{"compound": "rubidium copper trifluoride (RbCuF3)", "system": "(100)-oriented film, t ≈ 12 Å, outermost F atoms replaced with Cl", "method": "r²SCAN", "E_vac − E_F [eV]": 6.92}
{"compound": "Cl6 In1 Mg1 V1(11-20) surface", "space_group": "P312", "system": "9.5 Å thick film", "method": "optB88-vdW", "electron affinity [eV]": 5.58}
{"compound": "CrB-type vanadium monoboride", "space_group": "Cmcm", "method": "DFT-LDA", "DOS within ~0.2 eV of E_F [states/eV per atom]": 0.292, "mean Fermi speed [10⁵ m/s]": 4.134}
{"compound": "Cu4Al3", "space_group": "R-3", "system": "neutral Cu-on-Al antisite, 28-atom cell", "method": "HSE", "DOS within ~0.4 eV of E_F [states/eV per atom]": 0.149}
{"compound": "As1 P1 Sr2 Zn1", "space_group": "Cmc2_1", "method": "GGA-PBEsol", "incompressibility [GPa]": 50}
{"compound": "Ba2Pd4ZnAs3", "space_group": "P-4m2", "system": "neutral Zn-on-As antisite (5-fold site), 30-atom cell", "method": "HSE12s", "DOS within ~0.4 eV of E_F [states/eV per atom]": 0.350}
{"compound": "Ca2La3Sn3", "space_group": "P63/mcm", "system": "neutral Ca vacancy, 32-atom cell", "method": "GGA-PBEsol", "DOS within ~0.4 eV of E_F [states/eV per atom]": 0.540}
{"compound": "K2HgTe2", "space_group": "C2/m", "system": "(010) surface, 3.5 Å film", "method": "r2SCAN+D3(BJ)-ATM", "ionization potential [eV]": 4.66}
{"compound": "Ta4IrCo", "space_group": "P4/mcc", "system": "(101) surface, 3.9 Å film", "method": "GGA-PBEsol", "DOS within ~0.2 eV of E_F [states/eV per atom]": 1.196}
{"compound": "Ga1 Pd1 Sr1 Zn1", "space_group": "R3m", "system": "Sr-site Ba (Ba_Sr), 1 out of 8", "method": "MACE-MPA-0 (machine-learned potential)", "substitutional energy [eV]": 0.14}
{"compound": "Ba6 Mg1 Sr2", "space_group": "Cm", "method": "r²SCAN", "volumetric mass density [g/cm^3]": 3.320, "mean distance to the closest neighbouring atom [Å]": 4.033, "lattice parameter along the a axis [Å]": 20.24, "lattice parameter b [Å]": 4.966, "c lattice constant [Å]": 14.31, "∠(a, c) of the conventional cell [deg]": 134.6}
{"compound": "LaIrO4", "space_group": "P21/c", "system": "Ru substituting for Ir, 1 in 4", "method": "r²SCAN", "remark": "doubtful: the average over energy may be far from the value at the Fermi level itself, and can even change the other way", "electron spin polarization in an energy window around E_F [%]": -16.29}